formula	symmetry	theory	median energy of the optical transitions [eV]
orthorhombic CsTlK$_{2}$S$_{2}$	Pmn2$_{1}$	WC	4.324
orthorhombic Na$_{3}$PS$_{4}$	Pmn2$_{1}$	PBEsol	6.984
BaRa2Al3Si3H3	R3	HLE17	3.276
orthorhombic ZnTe	C222	EV93	3.668